Simulation summary

[PET-OMat-S (machine-learned potential)] Ni5Al3 (space group Cmmm), -3% biaxial strain in the (001) plane: V/N = 11 A^3/atom
[r²SCAN+rVV10] TaReS4 (space group P-6m2), at 6 GPa: density of electronic states g(E) within roughly 0.2 eV on either side of the Fermi level = 0.688 states/eV per atom
[PET-MAD-S 1.6 (machine-learned potential)] Ga4Sb3As (space group P-43m): V/N = 27 A^3/atom
[PBEsol] M'-YTaO4 (space group P2/c), +1% biaxial strain in the (100) plane: longest O bond length in the first coordination shell = 1.989 angstrom, lattice strain Δd/d_0 of the (100) planes = -0.680 %
[PET-OMat-S+D3(BJ) (machine-learned potential)] Ga2S2Te (space group No. 109): V/N = 25 A^3/atom
[HSE06] InScGa2O6 (space group No. 146): theoretical bandgap = 4.5 eV
[B3LYP] zinc-blende gallium(III) phosphide: theoretical bandgap = 2.9 eV [observed: band gap 2.25 eV (p-type)]
[PET-OMAD-S+D3(BJ) (machine-learned potential)] AlGaInP3 (space group No. 8) (remark: without LO-TO splitting): highest Γ-point phonon frequency = 434 cm-1